DFT results

## Co(CH2CHCH2)* + H* → Co* + CH3CHCH2* on CoAl(110) (mixed Al/Co termination)
r²SCAN+rVV10//rev-vdW-DF2 results
remark: the same calculation in rev-vdW-DF2 missed its lab check; the energy of spin polarization is rev-vdW-DF2's; the program warned about an electronic state; may be too high, as its change with spin is borrowed; the slab's lower magnetic state isn't used
activation barrier with respect to the separately adsorbed reactants: 1.54 eV

## model native oxide of Cu: Cu2O(100), bridging OH coverage 5.6 per nm², reaction Hf(MeCp)2Me(OMe) → Hf(MeCp)2(OMe)* + Me* (Hf(MeCp)2Me(OMe) = methoxo(methyl)bis(methylcyclopentadienyl)hafnium), supercell area of 1.43 nm²
r²SCAN+rVV10 results
remark: not checked against measurements
ΔE_rxn (separated reactants → adsorbed products): -1.49 eV

## amorphous gallium zinc oxide with an atomic Ga:Zn ratio of 2:1, O atom (bonded to 2 Ga and 1 Zn; 3.17 Å from the defect) at an O vacancy (charge 0; the missing O was bonded to 2 Ga and 2 Zn; nearest metals Ga at 1.4 Å, Ga at 1.6 Å, Zn at 2.1 Å, Zn at 2.6 Å and Ga at 3.4 Å)
r²SCAN results
remark: not checked against measurements; a learned potential made the glass; with the core hole its sign may differ
O 1s XPS binding energy shift (initial-state approximation) referenced to the mean of all O sites in the defect-free film: 0.58 eV
O 1s binding energy shift in the initial-state approximation, relative to the same atom without the defect: 0.10 eV

## β-Si3N4(0001) surface with 6.0 NH2/nm² and 6.0 NH/nm², reaction N-H* + InMe3 → N-InMe2* + CH4 (first ligand exchange), surface supercell of 1.50 nm²
transition-state theory on HSE06-D3(BJ)//r²SCAN+rVV10 results
remark: r2SCAN+rVV10 missed its lab check on barriers
log10 k (s⁻¹) for barrier crossing from the adsorbed state, 400 °C: 3.4

## amorphous In-Ga-Zn oxide (In:Ga:Zn = 1:3:2), Ga atom (bonded to 4 O at 1.85 to 1.97 Å), defect-free, quenched sample 4
LAK on r²SCAN geometries results
remark: such values missed their lab check; a learned potential made the glass
gallium-71 quadrupolar coupling C_Q: -19.9 MHz

## Ni5Ga3 (Cmmm), (011) surface on top, [100] current flow, single-crystal, purely diffuse surfaces, a the shorter of the a and b axes
r²SCAN + a Boltzmann size-effect model results
remark: not checked against measurements; its bulk resistivity comes from a calculation that missed its lab check
square-wire resistivity at 295 K and 5 nm linewidth: 36.3 μΩ cm
square-wire resistivity at 295 K and 10 nm linewidth: 23.8 μΩ cm
square-wire resistivity at 295 K and 20 nm linewidth: 17.4 μΩ cm

## clean (111) facet of Cu, reaction C2F3O2* → C2F3O* + O* at a full inhibitor layer of CF3COOH (bound by CF3COOH → C2O2F3* + ½ H2; 6.1 per nm²), supercell area of 1.48 nm²
r²SCAN+rVV10 results
remark: other bonds change too
C–O separation at the saddle point for the bond that breaks: 1.96 Å
lower bound on the saddle-point imaginary frequency: 352 cm⁻¹

## the gas-phase reaction Zn(tBu)2 → Zn(tBu) + tBu
ωB97M-V//PBE0-D3(BJ) results
remark: this method missed its lab check
ΔH_diss(298 K) of the bond: 231.9 kJ/mol
ΔG_rxn at 298 K and 1 bar: 173 kJ/mol
ΔG_rxn at 500 K and 1 bar: 131 kJ/mol
ΔG_rxn at 700 K and 1 bar: 90 kJ/mol

## amorphous multicomponent oxide with In, Ga and Zn cations in a mole ratio of 1:1:4, O atom (bonded to 1 In, 1 Ga and 1 Zn; 3.72 Å from the defect) at an O vacancy holding one H (charge -1; as H on metal; the missing O was bonded to 1 Ga and 2 Zn; nearest metals Zn at 1.6 Å, Zn at 1.7 Å, Zn at 2.1 Å, Zn at 2.2 Å and Zn at 3.3 Å)
LAK on r²SCAN geometries results
remark: such values missed their lab check; a learned potential made the glass; it may ionize in a larger cell; metals trap two of the electrons, and in HSE06 such forms are almost never as stable as charge +1; includes a lasting rearrangement of the glass
NQCC C_Q for ¹⁷O: 4.49 MHz

## amorphous multicomponent oxide with In, Ga and Zn cations in a mole ratio of 1:2:1, Zn atom (bonded to 4 O at 1.93 to 2.00 Å), pristine, quenched model 4
r²SCAN results
remark: such values missed their lab check; a learned potential made the glass
⁶⁷Zn C_Q: 27.9 MHz
EFG asymmetry parameter η: 0.52

## corundum (aluminum oxide), P(Al), total magnetic moment 0 μB for q = -2 and 1 μB for q = -3
HISS + one-dimensional multiphonon theory with HSE06 coupling results
remark: one charge is never the lowest (negative U); the carrier changes its orbital on the way; from an extrapolated curve; such values missed their lab check badly, and real capture can be far faster
electron-capture cross section of the -2 charge state at room temperature, direct multiphonon process: 1.2e-20 cm²

## overlayer of SiCl on the Si-terminated hexagonal MoSi2(10-11) surface, A = 1.07 nm²
optB88-vdW//rev-vdW-DF2 results
remark: not checked against measurements
E_f/adsorbate (mean) at 0.9 per nm², gas references SiH4, HCl and H2: -1.61 eV
E_f/adsorbate (mean) at 1.9 per nm², gas references SiH4, HCl and H2: -1.63 eV
E_f/adsorbate (mean) at 2.8 per nm², gas references SiH4, HCl and H2: -1.64 eV
E_f/adsorbate (mean) at 3.7 per nm², gas references SiH4, HCl and H2: -1.50 eV
E_f/adsorbate (mean) at 4.7 per nm², gas references SiH4, HCl and H2: -1.44 eV
E_f/adsorbate (mean) at 5.6 per nm², gas references SiH4, HCl and H2: -1.39 eV

## amorphous indium zinc oxide with an atomic In:Zn ratio of 1:2, Zn atom (bonded to 4 O; 2.55 Å from the defect) at interstitial H (charge +1; as a hydroxyl; nearest metals Zn at 2.4 Å, Zn at 2.6 Å, Zn at 2.6 Å, In at 2.7 Å and In at 2.8 Å)
r²SCAN results
remark: such values missed their lab check; a learned potential made the glass
⁶⁷Zn C_Q: 15.0 MHz
EFG asymmetry parameter η: 0.55

## PdSi (Pnma), off-center Cl on Pd's site
PBEsol + defect scattering theory results
remark: not checked against measurements
isotropic average of the dilute-limit defect resistivity per at.%: 31.9 μΩ cm per at.%

## the gas-phase reaction TiEt4 → TiEt3 + Et
PBE0-D3(BJ) results
Ti-C internuclear distance to the outgoing ligand in the undissociated reactant: 2.074 Å
total Wiberg-Mayer bond order to the leaving ligand: 0.85
relaxed force constant of the bond that breaks: 188 N/m
Σq_Bader over the atoms of the leaving ligand, reactant state: -0.48 e
vertical bond dissociation energy, electronic energy only: 297 kJ/mol

## non-crystalline ZrO2 layer over a non-crystalline SiO2 underlayer, Zr atom (bonded to 7 O at 2.04 to 2.36 Å; 0.3 Å into the amorphous ZrO2 from the interface) in a stack
HSE results
remark: one small model of the interface
IAO partial charge on Zr in the ground state: 1.68 e

## amorphous InGaZnO4 (cooled at 3 K/ps), O atom (bonded to 1 In, 1 Ga and 1 Zn at 1.82 to 2.06 Å), defect-free, quenched sample 2
r²SCAN results
remark: such values missed their lab check; a learned potential made the glass
NQCC C_Q for ¹⁷O: 3.68 MHz
EFG asymmetry parameter η: 0.15

## Rh2Si (Pnma)
LAK results
remark: not checked against measurements
total Fermi surface area, summed over both spins: 21.5 Å⁻²
v_F (Fermi-surface average): 2.84 ×10⁵ m/s
N(E_F): 0.758 states/(eV atom)

## diamond cubic silicon (Fd-3m), Cd(Si), charge +1, spin 3/2, about Td symmetry, nucleus: Si with 4 Si at 2.35 to 2.36 Å, 9.73 Å from the atom with the most spin, mean of 12 alike
DD-PBE0 on HSE06 geometries results
Voronoi spin population of the atom: 0.011 electrons

## free pair of neutral scandium and lutetium atoms, lowest unrestricted SCF solution located
scalar-relativistic ωB97M-V results
remark: unlike r2SCAN's
net number of unpaired spins at a separation of 1.6 Å: 0.00
net number of unpaired spins at a separation of 1.8 Å: 0.00
net number of unpaired spins at a separation of 2 Å: 0.00
net number of unpaired spins at a separation of 2.2 Å: 2

## an isolated pair of neutral B and K atoms, lowest electronic state found, spin-unrestricted
scalar-relativistic r²SCAN results
net number of unpaired spins at a separation of 0.3 Å: 0.00
net number of unpaired spins at a separation of 0.35 Å: 0.00
net number of unpaired spins at a separation of 0.4 Å: 0.00
net number of unpaired spins at a separation of 0.45 Å: 0.00
net number of unpaired spins at a separation of 0.5 Å: 0.00
net number of unpaired spins at a separation of 0.6 Å: 2

## organosilicate glass (SiCOH) with one methyl group to three Si (modelled as Si30C10O55H30), reaction Si-CH3 + NH3 → Si-NH2 + CH4 of one molecule with one Si-CH3 bond, at one 1.83 Å bond picked as typical, with the attacked Si bonded to 3 O and 1 C, and the leaving C to 3 H and 1 Si at angles of 110°, 111° and 111° to the bond
PBE0-D3(BJ) on r²SCAN+rVV10 geometries results
remark: not checked against measurements; the glass is a bond-switching model
energy of the pre-reaction complex relative to the gas-phase molecule and the bare glass: -0.39 eV

## AlN(10-10), with one NH2 on each top Al and one H on each top N, Al atom (in CH3Al; bonded to C, and to 3 N of the surface) of the adsorbed product of the step N-H* + N-AlMe2* → (N)2AlMe* + CH4 (earlier: AlMe3 monomer binds at N-H and loses Me as CH4), coverage 1.08 per nm²
r²SCAN on r²SCAN+rVV10 geometries results
remark: the product may have lower forms
Bader effective charge of aluminum in the ground state: 2.36 e
QTAIM charge of Al in the presence of the core hole, including the hole's charge: 2.53 e
Bader electron gain ΔN of the adsorbate in response to core ionization (overestimates the transferred charge): 0.55

## ZnEt2 adsorbed on bare GaN(10-10), molecularly adsorbed at 0.55 per nm²
r²SCAN+rVV10 results
remark: at best metastable, as a reacted form is lower in r2SCAN+rVV10
net QTAIM charge of the adsorbate: 0.05 e
ΔE_vac on adsorption: -0.17 eV